Computed values

With LC-ωPBE-D3(BJ)/SMD//B3LYP-D4, we obtain for the aqueous cleavage of the Ge-Ge bond of Ge(OH)-Ge at a corner of a ten-atom cage cut from germanium and capped with H, as on a (111) face (a cluster model of germanium) by water (3 additional explicit water molecules, pure water, associative mechanism) (remark: this method missed its lab check; no saddle was found, so a constrained structure stands in for it; in ωB97M-V/SMD it lies below a neighboring minimum, so is no barrier from that side) a Gibbs energy of the second transition state relative to the separated reactants (Ge-Ge breaks, 25 °C) of 158.1 kJ/mol.

Calculations on the oxidation reaction between H2SO5(aq) and the silicon-carbon bond of Si(OSiH3)(OH)2-CH3 (cluster representation of a low-permittivity organosilicate) (1 mol dm⁻³ preassociated etchant, 3 further water molecules treated explicitly, oxidation in more than one elementary step) with ωB97M-V/C-PCM//B3LYP-D4 (remark: this method missed its lab check; probably too high, as this functional overestimates saddles with a long O-O bond) yield a Gibbs energy of the second transition state relative to the separated reactants (C-O forms, Si-C breaks, O-O breaks and 2 H transfers, 25 °C) of 158.9 kJ/mol.

With PBE0-D3(BJ)/SMD//B3LYP-D4, we obtain for the aqueous-phase oxidation of Zn(OH)(H2O)2-TeH (a model cluster for ZnTe) with Br2 at the Zn-Te bond (reactants plus 3 explicit H2O, etchant conc. 1 M, multistep oxidative route) (remark: this method missed its lab check; no saddle was found, so a constrained structure stands in for it; in ωB97M-V/SMD it lies below a neighboring minimum, so is no barrier from that side; includes the metal's uptake of water; the metal may hold too few waters) a Gibbs energy of the second transition state relative to the separated reactants (Br-Br breaks, 25 °C) of -96.2 kJ/mol and a Gibbs energy of the third transition state relative to the separated reactants (Te-Br forms, 25 °C) of -120.6 kJ/mol.

Calculations on the aqueous cleavage of the Si-H bond of SiH(NH2)2-H (a cluster model of hydrogen-rich nitride or polysilazane) by water (3 additional explicit water molecules, pure water, associative mechanism) with DLPNO-CCSD(T)/CBS//B3LYP-D4 plus ωB97M-V/SMD solvation (remark: this method missed its lab check; in ωB97M-V/SMD it lies below a neighboring minimum, so is no barrier from that side) yield a Gibbs energy of the second transition state relative to the separated reactants (2 H transfers, 25 °C) of 59.0 kJ/mol.

With PBE0-D3(BJ)/SMD//B3LYP-D4, we obtain for the Si-N cleavage reaction in silicon nitride wet etching by aqueous HF2⁻ (model cluster Si(OH)3-NHSi(NH2)3) (microsolvated by 3 extra waters, 1 mol/L etchant, associative route) (remark: this method missed its lab check; the vibrations don't confirm a saddle) a Gibbs energy of the second transition state relative to the separated reactants (Si-N breaks, 25 °C) of 12.6 kJ/mol.

With ωB97M-V/SMD//B3LYP-D4, we obtain for Ge–O bond rupture upon OH⁻ attack on the Ge-silicate model compound GeF3-OSi(OH)3 in aqueous media (microsolvated by 3 extra waters, 1 mol/L etchant, associative route) (remark: this method missed its lab check; in ωB97M-V/SMD it lies below a neighboring minimum, so is no barrier from that side) a Gibbs energy of the second transition state relative to the separated reactants (2 H transfers, 25 °C) of -66.5 kJ/mol, a Gibbs energy of the fourth transition state relative to the separated reactants (2 H transfers, 25 °C) of -98.8 kJ/mol and a Gibbs energy of the fifth transition state relative to the separated reactants (H transfer, 25 °C) of -103.8 kJ/mol.

Calculations on HF2⁻-induced rupture of the Si–Cl bond of SiH3-Cl in aqueous media (microsolvated by 3 extra waters, 1 mol/L etchant, associative route) with r2SCAN-D4/SMD//B3LYP-D4 (remark: this method missed its lab check; no saddle was found, so a constrained structure stands in for it) yield a Gibbs energy of the second transition state relative to the separated reactants (Si-Cl breaks, 25 °C) of -17.8 kJ/mol.

With PBE0-D3(BJ)/SMD//B3LYP-D4, we obtain for HF/HCl-induced Si–N scission in Si(CH3)(OH)2-NHSiH3 (a cluster mimicking SiCN) in aqueous medium (explicit solvation by 3 extra waters, 1 molar etchant in preassociated form, associative channel) (remark: this method missed its lab check; in ωB97M-V/SMD it lies below a neighboring minimum, so is no barrier from that side) a Gibbs energy of the second transition state relative to the separated reactants (Si-N breaks, 25 °C) of -5.5 kJ/mol.

With LC-ωPBE-D3(BJ)/SMD//B3LYP-D4, we obtain for the aqueous cleavage of the Ti-O bond of Ti(OSiH3)2(OH)-OSiH3 (a cluster model of a silicate of Ti) by HF with H3O⁺ (3 further explicit waters, etchant at 1 mol/L, its parts already together, a path on which the metal first binds the new group) (remark: this method missed its lab check; in ωB97M-V/SMD it lies below a neighboring minimum, so is no barrier from that side; includes the metal's uptake of water; the metal may hold too few waters; forms with a further bridge, which can be much lower, were left out) a Gibbs energy of the second transition state relative to the separated reactants (H transfer, 25 °C) of -26.7 kJ/mol.

With r2SCAN-D4/SMD//B3LYP-D4, we obtain for the breaking of the Si-Ge bond in a cluster model of SiGe, Si(SiH3)2(OH)-GeH3, on reaction with HF2⁻ in the aqueous phase (microsolvated by 3 extra waters, 1 mol/L etchant, associative route) (remark: this method missed its lab check; no saddle was found, so a constrained structure stands in for it; in ωB97M-V/SMD it lies below a neighboring minimum, so is no barrier from that side) a Gibbs energy of the second transition state relative to the separated reactants (Si-Ge breaks, 25 °C) of 38.6 kJ/mol.

With r2SCAN-D4/SMD//B3LYP-D4, we obtain for Si-P bond breaking in the cluster Si(OH)3-PH2, modelling phosphorus-doped silicon, by OH⁻ in aqueous solution (microsolvated by 3 extra waters, 1 mol/L etchant, associative route) (remark: this method missed its lab check; in ωB97M-V/SMD it lies below a neighboring minimum, so is no barrier from that side) a Gibbs energy of the second transition state relative to the separated reactants (Si-P breaks, 25 °C) of 9.0 kJ/mol.

With ωB97M-V/C-PCM//B3LYP-D4, we obtain for scission of the Ge–O linkage in Ge(GeH3)(OH)2–OGeH3 (cluster representing the native oxide on Ge) by H3PO4 in water (microsolvated by 3 extra waters, 1 mol/L etchant, associative route) (remark: this method missed its lab check; no saddle was found, so a constrained structure stands in for it) a Gibbs energy of the second transition state relative to the separated reactants (Ge-O breaks, 25 °C) of 23.7 kJ/mol.